Calculated properties

According to HSE06, a Sr-on-Hf substitution (Sr_Hf) in HfZrO₄ (Pc) (polar orthorhombic phase, Hf and Zr in alternate (001) planes, charge -1, spin 1/2, about C1 symmetry, nucleus: O with 1 O at 2.08 Å, 2 Zr at 2.19 to 2.35 Å and 2 Hf at 2.20 to 2.25 Å, 2.08 Å from the atom with the most spin) (remark: this charge is never the stable one) has a net p spin on the atom (in its PAW sphere) of 0.307 electrons.
According to r2SCAN, a C atom (bonded to 6 Ti at 2.01 to 2.16 Å; 4.1 Å from the defect's centre; 2.0 Å into the electrode from the electrode's outer plane) at F on C's site (2.1 Å into the electrode from the electrode's outer plane) in a stack of monoclinic HfO₂(001) slab confined between the (001) faces of two Ti₃AlC electrodes (remark: one small model of the interface; includes a wider rearrangement of the stack; the stack's own moments are left out) has a Bader charge of C (ground state) of -2.30 e.
At the r²SCAN+rVV10 level, InP(110) + 12.2 I/nm² (adsorbed on the bare surface) (1.47 nm² cell) (remark: a lower structure may exist; a rebuilt layer, which a real surface needn't reach; from a provisional projection) shows a mean ICOHP of the intact back bonds to In before the modification (lifted surface P bonded to 1 I of the added atoms) of -5.07 eV and a mean ICOHP of the intact back bonds to In after the modification (lifted surface P bonded to 1 I of the added atoms) of -4.32 eV.
At the r²SCAN+rVV10 level, the band of the symmetric C-H stretch of CH3 bonded to Al and Ru (one mode per cell) at the reacting site after the step AlMe3 → AlMe2* + Me* on clean Ru(0001) (1.0 nm² cell) (remark: not checked against measurements; the product may have lower forms) shows an infrared intensity (per cell, field normal to the surface) of 0.1 km/mol.
According to RPBE//r²SCAN+rVV10, the etch reaction LaCl3(s) + CF3COOH(g) → LaCl2(CF3COO)(g) + HCl(g) of bulk LaCl3 (P63/m) (remark: only r2SCAN+rVV10 has a lab check's verdict) has an overall reaction energy per atom removed of 1.34 eV.
At the PBEsol level, NbC (Fm-3m) (in shear on (110) along [1-10], other stresses relaxed) (remark: the same calculation in r2SCAN missed its lab check; in r2SCAN an instability sets in before the peak) shows an ideal shear strength (first peak of the true stress) of 38.9 GPa.
At the RPBE//r²SCAN+rVV10 level, the reaction O-ZnMe* + H → O-Zn(CH2)* + H2 (hydrogen abstraction by a radical; following O-H* + ZnMe2 → O-ZnMe* + CH4; the grafted Zn is bonded to one O of the surface) on α-cristobalite SiO2(101) with 4.9 single silanols per nm² (1.63 nm² cell) (remark: not checked against measurements) shows an activation barrier (from the adsorbed state) of 0.22 eV, a transition-state energy (relative to the separated reactants) of 0.31 eV, a reverse barrier (from the adsorbed products) of 0.38 eV and an overall barrier (largest rise from any state to a later one, desorption included) of 0.31 eV.
At the DD-r²SCAN level, the Mn-Au pair (Mnᵢ–Au_Si) in diamond cubic Si (net spin 4 μB at charge 0 and 5 μB at charge -1) (remark: such values missed their lab check) shows a vertical emission energy if radiative (electron capture at charge 0) of 0.25 eV, a vertical photoionization energy (electron release from charge -1) of 0.42 eV, a vertical emission energy if radiative (hole capture at charge -1) of 0.73 eV and a vertical photoionization energy (hole release from charge 0) of 0.90 eV.
At the r²SCAN+rVV10//rev-vdW-DF2 level, the decomposition of SiH₃CH₃* to CH₃* + SiH₃* on amidinate-covered Ni/Si-terminated NiSi(111) at 1.3 iPr-amd/nm² (1.54 nm² cell, iPr-amd: N,N'-diisopropylacetamidinate) (remark: the same calculation in rev-vdW-DF2 missed its lab check on clean surfaces' barriers; only an estimate, as no saddle converged) shows a reverse activation barrier from the separately adsorbed products of 2.20 eV and an energy of the transition state relative to the gas-phase reactant of 0.64 eV.
At the rev-vdW-DF2 level, HBr/Al-terminated Al₃Ta(110) with an Br precoverage of 7.2 nm⁻² (1.4 nm² cell) (remark: the surface itself rearranges; the layer has a lower arrangement that the search missed; may include a further rebuilding of the surface) shows a net Bader charge on the adsorbate of -0.04 e, a work function change on adsorption of 0.21 eV and a highest harmonic wavenumber of the adsorbate of 2320 cm-1.
According to r2SCAN, Ni impurity in VN (P6̄m2) (rich limits set by the pure elements or spontaneous vacancies, ignoring other compounds) (remark: not checked against measurements) has an equilibrium activation energy of diffusion as an interstitial, from its most stable site (V-rich) of 6.18 eV and an equilibrium activation energy of diffusion as an interstitial, from its most stable site (N-rich) of 8.89 eV.
At the PBEsol level, WC (P6̄m2) (WC-type structure, in compression along [2-1-10], other stresses relaxed) shows a true compressive stress (at 0.8% compressive strain) of 5.19 GPa, a true compressive stress (at 2% compressive strain) of 13.6 GPa, a true compressive stress (at 4% compressive strain) of 29.4 GPa, a true compressive stress (at 6% compressive strain) of 47.5 GPa, a true compressive stress (at 8% compressive strain) of 68.6 GPa and a true compressive stress (at 10% compressive strain) of 92.4 GPa.
At the ωB97X-D3(BJ) level, the gas-phase reaction of Mo(CH₂CHCHCH₂)₂ with H₂O giving the oxidative-addition product MoH(CH₂CHCHCH₂)₂(OH) shows a Hirshfeld charge on the Mo in the product of 0.57 e.
At the HSE06 level, the Mn-Li pair (Mn_Ga–Li_Ga) in wurtzite GaN (charge 0, spin 1, about Cs symmetry, nucleus: Ga with 4 N at 1.92 to 2.03 Å, 3.19 Å from the atom with the most spin, mean of 2 alike) (remark: the isotropic part lacks core polarization) shows an isotropic ⁶⁹Ga hyperfine coupling a of 26.4 MHz and an axial ⁶⁹Ga hyperfine coupling b (A∥ = a + 2b) of 1.88 MHz.
At the HSE06 on r²SCAN geometries level, an O atom (bonded to 3 Ga; 2.60 Å from the defect) at interstitial H (charge -1; as H on metal; nearest metals Zn at 1.6 Å, Zn at 1.7 Å, Ga at 3.2 Å, Ga at 3.2 Å and Ga at 3.5 Å) in amorphous gallium-zinc oxide (1:1 Ga:Zn) (remark: such values missed their lab check; a learned potential made the glass; usually not the lowest form at this charge; includes a lasting rearrangement of the glass) shows a quadrupole coupling C_Q of ¹⁷O of 6.25 MHz.
At the r²SCAN+rVV10 level, the reaction As-As + H2 → As-H + H-As of one molecule with one As-As bond in amorphous phase of As₂Se₃ (lowest found in a search over such bonds) (remark: this method missed its lab check on reaction energies; a learned potential made the glass) shows a reaction energy (from the free gas and the empty glass, negative if favourable) of 0.15 eV.